{"formula": "amorphous HfO2 with 6.7 OH per nm²", "case": "intact adsorbed SiMeCl3, coverage 0.84 per nm²", "xc": "r2SCAN on r2SCAN+rVV10 geometries", "remark": "one small patch, and a learned potential made the glass; at best metastable, as a reacted form is lower; a bond of the surface opens", "adsorption-induced vacuum level shift ΔE_vac (relative to the surface without adsorbate) [eV]": 0.49}